First-principles data

[r²SCAN] NiSi [Pnma], MnP-type structure, axes b < a < c, in tension along [100], other stresses relaxed: smallest nickel–nickel separation at maximum stress between atoms that were neighbours at zero strain = 2.65 angstrom, longest Ni–Ni bond length at peak stress (bonds as defined in the unstrained crystal) = 2.75 angstrom, shortest Ni–Si bond length at peak stress among bonds present in the unstrained crystal = 2.28 angstrom, maximum Ni–Si bond length at peak stress (bonds as defined in the unstrained crystal) = 2.40 angstrom, smallest silicon–silicon separation at maximum stress between atoms that were neighbours at zero strain = 2.65 angstrom, longest Si–Si bond length at peak stress (bonds as defined in the unstrained crystal) = 2.65 angstrom
[r²SCAN] Σ7 (321)[-111] symmetric tilt grain boundary in fluorite NiSi2: closest Ni-Ni approach = 2.64 angstrom, minimum Ni-Si distance = 2.23 angstrom, closest Si-Si approach = 2.48 angstrom
[rev-vdW-DF2] nickelphosphide (trinickel phosphide): nearest-neighbour Ni-Ni distance = 2.422 angstrom, minimum Ni-P distance = 2.208 angstrom